Calculated properties

| Compound | System | Theory | Energy relative to the unstrained cell [meV/atom] | Mean in-plane stress, positive in tension [GPa] |
|---|---|---|---|---|
| rock salt AgCl | (110) biaxial strain, ε = -1.5% | RPBE | 1.391 | -0.455 |